unsupported (001) nanosheet comprising 6 cationic layers of t-Hf0.5Zr0.5O2 (P42/nmc), indexed on a 3.6 × 3.6 × 5.2 Å cell, Hf and Zr in alternate planes, at +3% biaxial strain, bare, held to its symmetry by r2SCAN+rVV10 (remark: not checked against measurements) -> in-plane normal stress of the equally strained bulk along the 5.21 Å lattice vector (positive in tension) 16.67 GPa, in-plane stress σ orthogonal to the 5.21 Å cell vector (bulk reference at the same strain, + tensile, − compressive) 16.50 GPa, abs(σ_xy) of the bulk at equal strain (x ∥ 5.21 Å cell edge, xy = film plane) 0.02 GPa